Formula, System, Theory, Remark, Specific surface energy [J/m^2]
B2 AuMg, "(110) face, 13.8 Å film", optB86b-vdW, doubtful: it includes the strain energy of another functional's geometry, 1.04